First-principles data

We ran r2SCAN meta-GGA on W_Ga with added H near the a-HfO2/a-InGaZnO4 interface (1.4 Å into the a-InGaZnO4 from interface 1) (remark: one site in one model; this method missed its lab check) and found that its bond length O-H (q = +4) is 0.973 Å, its harmonic O-H stretch frequency at charge +4 is 3615 cm⁻¹, its anharmonic ν(O-H), q = +4 is 3415 cm⁻¹, its harmonic O-D stretch wavenumber at charge state +4 is 2632 cm⁻¹ and its anharmonic O–D stretching-mode wavenumber (q = +4) is 2526 cm⁻¹. When O-deficient site (V_O) with 2 H added, close to the a-La2O3/a-SiO2 interface (1.8 Å into the a-La2O3 from interface 1) is calculated with r2SCAN meta-GGA (remark: one site in one model; the passivant doesn't stay bonded at the defect; the defect moves or rebonds away from this site; its depth differs with its charge; this method missed its lab check), the bond length O-H (q = +4) is 0.970 Å, the harmonic O-H stretch frequency at charge +4 is 3684 cm⁻¹, the anharmonic ν(O-H), q = +4 is 3503 cm⁻¹, the harmonic O-D stretch wavenumber at charge state +4 is 2682 cm⁻¹ and the anharmonic O–D stretching-mode wavenumber (q = +4) is 2586 cm⁻¹.